{"compound": "sinoite (disilicon dinitride oxide)", "system": "Mo substituting for Si", "method": "r²SCAN with HSE06 band edges", "remark": "a further charge may be stable", "lower end of the stable charge-state range [e]": -4}
{"compound": "Al7BN8", "space_group": "Cm", "system": "Cr substituting for B, ordered alloy", "method": "DD-RSH-CAM", "remark": "the carriers may be the host's own; a charge may not be stable; this method missed its lab check", "lower end of the stable charge-state range [e]": -3}
{"compound": "HfZrO4 (hafnium zirconate)", "space_group": "P-1", "system": "Pt substituting for Hf, ordered alloy", "method": "HSE06", "lower end of the stable charge-state range [e]": -4}
{"compound": "ordered inverse spinel dizinc stannate", "space_group": "P4122", "system": "Ba substituting for Sn", "method": "DD-RSH-CAM", "remark": "a further charge may be stable", "lower end of the stable charge-state range [e]": -2}
{"compound": "Si2CN4 (silicon carbodiimide nitride)", "space_group": "Aea2", "system": "Ta in an interstitial position", "method": "r²SCAN with HSE06 band edges", "remark": "a lower state may be missing; a further charge may be stable; the carriers may be the host's own; a charge may not be stable", "lower end of the stable charge-state range [e]": -3}
{"compound": "cubic lanthanum sesquioxide", "system": "Pd substituting for La, lattice site of multiplicity 8 and Wyckoff letter a, bonded to 6 O, bond lengths averaging 2.45 Å", "method": "DD-RSH-CAM", "remark": "a further charge may be stable", "lower end of the stable charge-state range [e]": -3}
{"compound": "β-trisilicon tetranitride", "system": "P substituting for Si", "method": "DD-RSH-CAM", "remark": "the carriers may be the host's own; a charge may not be stable; this method missed its lab check", "lower end of the stable charge-state range [e]": -5}
{"compound": "Al3YN4", "space_group": "Cm", "system": "Rh substituting for Y, ordered alloy", "method": "DD-RSH-CAM", "remark": "a charge may not be stable", "lower end of the stable charge-state range [e]": -2}